## HoIr2 in Fd-3m
r2SCAN results
Im ε_inter at ħω = 0.5 eV: 82
Im ε_inter at ħω = 0.75 eV: 75
Im ε_inter at ħω = 1 eV: 67
Im ε_inter at ħω = 1.25 eV: 50
Im ε_inter at ħω = 1.5 eV: 41
Im ε_inter at ħω = 2 eV: 36

## AsHSe2 in P-1
r²SCAN+rVV10 results
H–Se nearest-neighbor distance: 1.47 Å
As–Se nearest-neighbor distance: 2.40 Å

## Sr2AcPaSb4 in P2/m
HSE06 results
computed direct band gap: 0.55 eV
computed electronic band gap E_g with SOC included: 0.36 eV
computed minimum direct band gap with spin-orbit coupling: 0.36 eV

## Al₁₄Ta in P4₂/mnm, No. 136
r2SCAN results
optical reflectivity R at 450 nm: 78 %
optical reflectivity R at 550 nm: 77 %
optical reflectivity R at 633 nm: 77 %
optical reflectivity R at 650 nm: 78 %